Computed values

Crystal	Symmetry	Case	Functional	Remark	Result
Sb$_2$SeTe$_2$	-	2D sheet, under an in-plane biaxial strain of +1.5%	PBEsol	-	energy relative to the unstrained cell 3.275 meV/atom; mean in-plane stress, positive in tension 1.175 N/m
cubic BTO	Pm$\bar{3}$m, no. 221	lattice fixed to that of SrTiO$_3$	PBE	doubtful	hole mass (harmonic mean over directions) 1.133 m_e
β-TaNO	-	uniaxial strain ε = -1.2% along [001]	PBE	-	mean electron mass 0.85 m_e
orthorhombic sodium germanate	Cmc2$_1$, no. 36	+1.5% (001) biaxial strain	SevenNet-l3i5 (machine-learned potential)	-	energy relative to the unstrained cell 2.193 meV/atom; mean in-plane stress, positive in tension 1.580 GPa
HfMoN2	P-3m1	-	r²SCAN	-	energy of formation -1.06 eV/atom
orthorhombic LaTiNO$_2$	Pmma, no. 51	-	PBE	-	lattice constant a 5.647 Å; lattice constant b 3.861 Å; lattice constant c 5.714 Å; density 6.205 g/cm³; mean distance to the nearest neighbour 2.087 Å
orthorhombic ordered Zr$_{0.5}$Ti$_{0.5}$Si	Pmn2$_1$, no. 31	-	PBE+rVV10L	-	density of states within about 0.2 eV of the Fermi level 0.292 states/eV per atom
rhombohedral Mg2AsBr	R3m, #160	on the lattice of Mg2AsCl	HSE06	-	calculated smallest direct gap 0.877 eV